crystal & case & theory & remark & Δ$_{r}$E for separately adsorbed species [eV] \\
\hline
Langmuir–Hinshelwood step MoCl$_{4}$* + AlH$_{2}$* → AlH$_{2}$Cl* + MoCl$_{3}$* on Mo(110) & - & rev-vdW-DF2 & this method puts whole depositions too far uphill & 0.44 \\
the reaction Ru(acac)3* → Ru(acac)2* + acac* on Ru(0001) & acac: acetylacetonate & optB88-vdW//rev-vdW-DF2 & this method puts whole depositions too far uphill; an adsorbed state has a lower form, perhaps behind a barrier & -1.63 \\